Calculated properties

Q: What does a mean-field microkinetic model on rev-vdW-DF2 (worse than guessing on published processes) give for thermal ALD of Ru on Ru(0001) from Ru(CH2CHCHCH2)(PhEt), then chd (doses: 10 Pa for 2 s then 100 Pa for 10 s, with 5 s purges, PhEt: ethylbenzene, chd: 1,3-cyclohexadiene) (remark: this model missed its lab check; the precursor already loosens a ligand as it lands; the model has no sink for the precursor's carbon, so any that stays limits growth; no growth of Ru, with solid C favoured; that may be false, as this functional puts deposition too far uphill; may be a numerical spike)?
A: The net number of Ru atoms deposited per unit area per cycle at 300 °C is 0.00 atoms/nm².

Task: estimate the a mean-field microkinetic model on rev-vdW-DF2 (worse than guessing on published processes) result for thermal ALD of RuSi on Ru/Si-terminated CsCl-type RuSi(110) from Ru(chd)(CO)3, then SiH3CH3 (doses: 10 Pa for 2 s then 100 Pa for 10 s, with 5 s purges, chd: 1,3-cyclohexadiene) (remark: this model missed its lab check; growth from the precursor alone may be false; the model has no sink for the precursor's carbon, so any that stays limits growth; no growth of RuSi, with solid C favoured; that may be false, as this functional puts deposition too far uphill; not yet steady).
Answer: net number of Ru atoms deposited per unit area per cycle at 100 °C 0.00 atoms/nm², net number of Si atoms deposited per unit area per cycle at 100 °C 0.030 atoms/nm², net number of Ru atoms deposited per unit area per cycle at 400 °C 0.070 atoms/nm² and net number of Si atoms deposited per unit area per cycle at 400 °C 0.10 atoms/nm²